Computed values

When NiEuAs2 [Cmcm, #63] is calculated with DFT-r2SCAN, the Eu 5d orbital occupancy per atom is 1.8, the Eu 4f orbital occupancy per atom is 6.8, the occupied Eu 4f band center relative to the Fermi level is -0.47 eV, the Ni 3d orbital occupancy per atom is 8.8, the occupied Ni 3d band center relative to the Fermi level is -2.26 eV and the As 4s orbital occupancy per atom is 1.6.
We ran r2SCAN+rVV10 on LuKFr2Cl6 [Fm-3m, #225] and found that its K 3p orbital occupancy per atom is 6.0, its centre of gravity of the occupied K 3p states with respect to the top of the valence band is -10.73 eV, its Lu 5d orbital occupancy per atom is 1.8, its Lu 4f orbital occupancy per atom is 14, its centre of gravity of the occupied Lu 4f states with respect to the top of the valence band is -2.19 eV and its Cl 3p orbital occupancy per atom is 5.6.
We ran DFT-r2SCAN on Li3BiZn2O6 [C2/m] and found that its O 2p orbital occupancy per atom is 5.2 and its centre of gravity of the occupied O 2p states with respect to the top of the valence band is -2.28 eV.
We ran r2SCAN+rVV10 on PaY3Na4Se8 [R-3m, #166] and found that its Y 4d orbital occupancy per atom is 1.8, its Pa 6d orbital occupancy per atom is 2.4, its Pa 5f orbital occupancy per atom is 1.9, its occupied Pa 5f band center relative to the Fermi level is -1.17 eV, its Se 4p orbital occupancy per atom is 4.8 and its occupied Se 4p band center relative to the Fermi level is -4.07 eV.
We ran DFT-r2SCAN on Mn6ScCa2Si6 [I4/mmm, #139] and found that its Sc 3d orbital occupancy per atom is 1.8, its occupied Sc 3d band center relative to the Fermi level is -2.24 eV, its Mn 3d orbital occupancy per atom is 5.7, its occupied Mn 3d band center relative to the Fermi level is -3.03 eV, its Si 3p orbital occupancy per atom is 3.5 and its occupied Si 3p band center relative to the Fermi level is -3.29 eV.
We ran DFT-r2SCAN on Ba2Co2P2N [C2/m] and found that its Ba 5p orbital occupancy per atom is 6.0, its occupied Ba 5p band center relative to the Fermi level is -13.51 eV, its Co 3d orbital occupancy per atom is 7.7, its occupied Co 3d band center relative to the Fermi level is -2.62 eV, its P 3p orbital occupancy per atom is 4.2 and its occupied P 3p band center relative to the Fermi level is -3.35 eV.
When wurtzite-kesterite ZnAg2SiS4 is calculated with DFT-r2SCAN, the Ag 4d orbital occupancy per atom is 9.9, the centre of gravity of the occupied Ag 4d states with respect to the top of the valence band is -2.78 eV, the Zn 3d orbital occupancy per atom is 10, the centre of gravity of the occupied Zn 3d states with respect to the top of the valence band is -6.59 eV, the Si 3p orbital occupancy per atom is 2.2 and the S 3p orbital occupancy per atom is 4.9.
When CuCs3F6 [C2/m, #12] is calculated with DFT-r2SCAN, the Cs 5p orbital occupancy per atom is 5.9, the centre of gravity of the occupied Cs 5p states with respect to the top of the valence band is -5.46 eV, the Cu 3d orbital occupancy per atom is 8.7, the centre of gravity of the occupied Cu 3d states with respect to the top of the valence band is -2.94 eV, the F 2p orbital occupancy per atom is 5.7 and the centre of gravity of the occupied F 2p states with respect to the top of the valence band is -1.62 eV.
We ran DFT-r2SCAN on ordered Sr0.5Ca0.5HfO3 [Pmc21, #26] and found that its Hf 5d orbital occupancy per atom is 1.8, its centre of gravity of the occupied Hf 5d states with respect to the top of the valence band is -2.65 eV, its O 2p orbital occupancy per atom is 5.1 and its centre of gravity of the occupied O 2p states with respect to the top of the valence band is -1.60 eV.
We ran r2SCAN+rVV10 on Ba2SiTe5 [Cm, #8] and found that its Ba 5p orbital occupancy per atom is 6.0, its centre of gravity of the occupied Ba 5p states with respect to the top of the valence band is -13.42 eV, its Si 3p orbital occupancy per atom is 2.6, its Te 5s orbital occupancy per atom is 1.8, its centre of gravity of the occupied Te 5s states with respect to the top of the valence band is -10.68 eV and its Te 5p orbital occupancy per atom is 4.7.
When TlKSiF6 [P312, #149] is calculated with DFT-r2SCAN, the Si 3p orbital occupancy per atom is 0.6, the centre of gravity of the occupied Si 3p states with respect to the top of the valence band is -4.55 eV, the F 2p orbital occupancy per atom is 5.7 and the centre of gravity of the occupied F 2p states with respect to the top of the valence band is -2.41 eV.
When Tl3ZrF7 [R3m] is calculated with DFT-r2SCAN, the Tl 6s orbital occupancy per atom is 1.8, the centre of gravity of the occupied Tl 6s states with respect to the top of the valence band is -1.82 eV, the Tl 6p orbital occupancy per atom is 0.4, the centre of gravity of the occupied Tl 6p states with respect to the top of the valence band is -2.90 eV, the Zr 4d orbital occupancy per atom is 1.5 and the centre of gravity of the occupied Zr 4d states with respect to the top of the valence band is -3.90 eV.
We ran DFT-r2SCAN on U2MnC3 [Immm] and found that its U 6d orbital occupancy per atom is 2.7, its U 5f orbital occupancy per atom is 2.7, its occupied U 5f band center relative to the Fermi level is -1.17 eV, its Mn 3d orbital occupancy per atom is 5.5, its occupied Mn 3d band center relative to the Fermi level is -2.80 eV and its C 2p orbital occupancy per atom is 3.0.
We ran DFT-r2SCAN on Sn3NiLa2 [Pmm2, #25] and found that its La 5d orbital occupancy per atom is 2.1, its occupied La 5d band center relative to the Fermi level is -2.13 eV, its La 4f orbital occupancy per atom is 0.2, its occupied La 4f band center relative to the Fermi level is -1.50 eV, its Ni 3d orbital occupancy per atom is 9.0 and its occupied Ni 3d band center relative to the Fermi level is -1.65 eV.
When PtLaCa2Ba [P4/mmm, #123] is calculated with DFT-r2SCAN, the Pt 5d orbital occupancy per atom is 9.2 and the occupied Pt 5d band center relative to the Fermi level is -3.51 eV.
When La2YGaN [P4/mmm] is calculated with DFT-r2SCAN, the Ga 4s orbital occupancy per atom is 1.2, the occupied Ga 4s band center relative to the Fermi level is -5.72 eV, the Ga 4p orbital occupancy per atom is 2.3, the occupied Ga 4p band center relative to the Fermi level is -1.29 eV, the N 2p orbital occupancy per atom is 4.0 and the occupied N 2p band center relative to the Fermi level is -3.40 eV.
We ran DFT-r2SCAN on alpha-PuSi2 and found that its Pu 6d orbital occupancy per atom is 2.6, its occupied Pu 6d band center relative to the Fermi level is -3.59 eV, its Pu 5f orbital occupancy per atom is 5.5, its occupied Pu 5f band center relative to the Fermi level is -0.85 eV, its Si 3p orbital occupancy per atom is 2.6 and its occupied Si 3p band center relative to the Fermi level is -4.06 eV.
When Pd7LaP2 [I4/mmm, #139] is calculated with DFT-r2SCAN, the La 5d orbital occupancy per atom is 2.2, the occupied La 5d band center relative to the Fermi level is -3.29 eV, the La 4f orbital occupancy per atom is 0.2, the occupied La 4f band center relative to the Fermi level is -3.02 eV, the Pd 4d orbital occupancy per atom is 9.2 and the occupied Pd 4d band center relative to the Fermi level is -3.43 eV.
We ran DFT-r2SCAN on CrSc6Sb2 [P-62m, #189] and found that its Sb 5p orbital occupancy per atom is 4.1 and its occupied Sb 5p band center relative to the Fermi level is -3.24 eV.
We ran r2SCAN+rVV10 on PaInLiSe3 [P21/m, #11] and found that its Se 4p orbital occupancy per atom is 4.5 and its centre of gravity of the occupied Se 4p states with respect to the top of the valence band is -3.03 eV.
When Ca10V3O24P3F2 [P-6, #174] is calculated with DFT-r2SCAN, the V 3d orbital occupancy per atom is 3.0, the centre of gravity of the occupied V 3d states with respect to the top of the valence band is -2.99 eV, the P 3p orbital occupancy per atom is 1.0, the centre of gravity of the occupied P 3p states with respect to the top of the valence band is -4.53 eV, the O 2p orbital occupancy per atom is 5.1 and the centre of gravity of the occupied O 2p states with respect to the top of the valence band is -1.99 eV.
When Ir3FeCe2Si4 [P-4m2, #115] is calculated with DFT-r2SCAN, the Ir 5d orbital occupancy per atom is 8.0, the occupied Ir 5d band center relative to the Fermi level is -3.77 eV, the Si 3p orbital occupancy per atom is 2.8 and the occupied Si 3p band center relative to the Fermi level is -4.07 eV.
When CuCoBrCl3 [P1] is calculated with r2SCAN+U+rVV10, the Cu 3d orbital occupancy per atom is 9.4, the centre of gravity of the occupied Cu 3d states with respect to the top of the valence band is -2.02 eV, the Co 3d orbital occupancy per atom is 7.2, the centre of gravity of the occupied Co 3d states with respect to the top of the valence band is -3.28 eV, the Br 4p orbital occupancy per atom is 5.5 and the centre of gravity of the occupied Br 4p states with respect to the top of the valence band is -1.73 eV.
When Tc3Pd [P63/mmc] is calculated with DFT-r2SCAN, the Tc 4d orbital occupancy per atom is 6.0, the occupied Tc 4d band center relative to the Fermi level is -3.05 eV, the Pd 4d orbital occupancy per atom is 9.1 and the occupied Pd 4d band center relative to the Fermi level is -4.20 eV.
We ran r2SCAN+rVV10 on C28H26CuN4O10 [P-1] and found that its N 2p orbital occupancy per atom is 3.7, its centre of gravity of the occupied N 2p states with respect to the top of the valence band is -5.42 eV, its H 1s orbital occupancy per atom is 0.6, its centre of gravity of the occupied H 1s states with respect to the top of the valence band is -6.63 eV, its Cu 3d orbital occupancy per atom is 9.3 and its centre of gravity of the occupied Cu 3d states with respect to the top of the valence band is -1.95 eV.
When NiMn3Ta2 [R-3m, #166] is calculated with DFT-r2SCAN, the Ta 5d orbital occupancy per atom is 4.2, the occupied Ta 5d band center relative to the Fermi level is -2.25 eV, the Mn 3d orbital occupancy per atom is 5.7, the occupied Mn 3d band center relative to the Fermi level is -2.86 eV, the Ni 3d orbital occupancy per atom is 8.8 and the occupied Ni 3d band center relative to the Fermi level is -2.44 eV.
We ran DFT-r2SCAN on SbOF3 [P212121] and found that its F 2p orbital occupancy per atom is 5.6 and its centre of gravity of the occupied F 2p states with respect to the top of the valence band is -2.52 eV.
When V3TiC2As2 [P3m1, #156] is calculated with DFT-r2SCAN, the As 4s orbital occupancy per atom is 1.6, the occupied As 4s band center relative to the Fermi level is -11.87 eV, the As 4p orbital occupancy per atom is 3.7 and the occupied As 4p band center relative to the Fermi level is -4.10 eV.
We ran r2SCAN+rVV10 on C11H15N3O4S [P-1] and found that its C 2p orbital occupancy per atom is 2.9, its centre of gravity of the occupied C 2p states with respect to the top of the valence band is -4.62 eV, its H 1s orbital occupancy per atom is 0.7, its centre of gravity of the occupied H 1s states with respect to the top of the valence band is -5.07 eV, its O 2p orbital occupancy per atom is 4.6 and its centre of gravity of the occupied O 2p states with respect to the top of the valence band is -3.14 eV.
We ran r2SCAN+rVV10 on C15H13N5O [P-1, #2] and found that its C 2p orbital occupancy per atom is 2.7, its centre of gravity of the occupied C 2p states with respect to the top of the valence band is -4.26 eV, its H 1s orbital occupancy per atom is 0.6, its centre of gravity of the occupied H 1s states with respect to the top of the valence band is -5.69 eV, its O 2p orbital occupancy per atom is 4.6 and its centre of gravity of the occupied O 2p states with respect to the top of the valence band is -3.19 eV.
When Al2Zr3N [P4132, #213] is calculated with DFT-r2SCAN, the Zr 4d orbital occupancy per atom is 2.9, the occupied Zr 4d band center relative to the Fermi level is -1.94 eV, the Al 3p orbital occupancy per atom is 2.3, the occupied Al 3p band center relative to the Fermi level is -2.64 eV, the N 2p orbital occupancy per atom is 4.1 and the occupied N 2p band center relative to the Fermi level is -4.20 eV.
We ran DFT-r2SCAN on CeLaO2Te [I4mm, #107] and found that its Te 5p orbital occupancy per atom is 4.7 and its centre of gravity of the occupied Te 5p states with respect to the top of the valence band is -2.73 eV.